First-principles data

Formula & Space group & Case & Functional & Result \\
\hline
BeAg2GeS4 & I-4 & shear strain of +3.38% between the [110] and [001] directions & PBEsol & static dielectric constant 10.3 \\
HfZr2TiO8 & Pm & - & HSE06+BSE & binding energy of the lowest zero-momentum exciton 1.350 eV; optical gap (lowest bright exciton) 3.923 eV; n(589 nm) with excitonic effects 1.915 \\